First-principles data

crystal & symmetry & case & theory & remark & energy of formation [eV] \\
\hline
BiAuPdPt & F-43m, #216 & neutral bismuth vacancy, 32-atom cell, μ_i = μ_i(pure element) & DFT (LDA) & doubtful: it includes the strain energy of another functional's geometry & 1.9 \\
Zr2La2GeO9 & C2/m, #12 & neutral zirconium-on-lanthanum antisite (14-fold site), 28-atom cell, μ_i = μ_i(pure element) & DFT (LDA) & doubtful: it includes the strain energy of another functional's geometry & 3.3 \\
Al2GaSc3N6 & P-3m1, #164 & neutral scandium vacancy (site 2 of 2), 48-atom cell, μ_i = μ_i(pure element) & DFT-PBEsol & doubtful & 9.1 \\
LiYS2 & I41/amd & neutral Y-on-Li antisite, 32-atom cell, from the pure elements & MACE-MPA-0 (machine-learned potential) & - & -1.4 \\
YNi4Zn8 & C2/m & neutral N interstitial, 26-atom cell, from the pure elements & r²SCAN+rVV10 & doubtful: it includes the strain energy of another functional's geometry & 0.0 \\
Sr2Pd4AuGa3 & P-4m2 & neutral Pd vacancy (site 1 of 3), 30-atom cell, from the pure elements & DFT-r2SCAN & - & 1.5 \\
Al2NP & P-4m2, #115 & neutral copper interstitial, 32-atom cell, μ_i = μ_i(pure element) & DFT-HSE06 & doubtful: it includes the strain energy of another functional's geometry & 1.4 \\
GaNiTlF6 & P312, #149 & neutral lithium interstitial, 27-atom cell, μ_i = μ_i(pure element) & DFT-r2SCAN & doubtful & -1.0 \\
Ni2La2GeSi & P4mm, #99 & neutral germanium-on-silicon antisite, 24-atom cell, μ_i = μ_i(pure element) & PET-OMat-S (machine-learned potential) & - & 0.0 \\
SnZr2 & Pnma, #62 & neutral tin-on-zirconium antisite (site 2 of 2), zirconium-rich, 24 atoms/cell & PET-MAD-S 1.6 (machine-learned potential) & - & 2.3 \\
Ni2ScSi & P63/mmc, #194 & neutral nickel vacancy, 32-atom cell, μ_i = μ_i(pure element) & PET-OMat-S (machine-learned potential) & - & 1.5 \\
Al6BP7 & R3m, #160 & neutral phosphorus vacancy (site 6 of 7), 42-atom cell, μ_i = μ_i(pure element) & DFT (LDA) & doubtful: it includes the strain energy of another functional's geometry & 4.3 \\
CuLa2CsSe4 & Cmcm, #63 & neutral lanthanum vacancy, 32-atom cell, μ_i = μ_i(pure element) & r²SCAN+D3(BJ)-ATM & doubtful: it includes the strain energy of another functional's geometry & 8.0 \\
Sn2GeSi9 & Pmm2, #25 & neutral silicon-on-germanium antisite, 48-atom cell, μ_i = μ_i(pure element) & PET-OMat-S (machine-learned potential) & - & 0.0 \\
Ag5La & F-43m, #216 & neutral nitrogen interstitial, lanthanum-rich, 24 atoms/cell & PET-OMAD-S (machine-learned potential) & - & 0.8 \\
Ga3Ti10As3 & P-62m, #189 & neutral gallium-on-titanium antisite (next to 3 As, 3 Ga and 2 Ti), 48-atom cell, μ_i = μ_i(pure element) & PET-OMat-S (machine-learned potential) & - & 1.4 \\